- InGaZnO4 (amorphous, quench rate = 3 K/ps), In atom (bonded to 6 O; 3.56 Å from the defect) at an O vacancy holding one H (charge +1; as H on metal; the missing O was bonded to 1 In, 1 Ga and 2 Zn; nearest metals Ga at 1.9 Å, Zn at 2.1 Å, Zn at 2.5 Å, In at 2.6 Å and Ga at 3.5 Å): HSE06 on r2SCAN geometries (remark: such values missed their lab check, which had only other elements; a learned potential made the glass) quadrupole coupling constant C_Q of ¹¹⁵In 102 MHz